formula  functional  remark  reaction energy (each species adsorbed separately) [eV]
HI* + F* → HF* + I* on Mo(110)  RPBE//rev-vdW-DF2  not checked against measurements  -0.91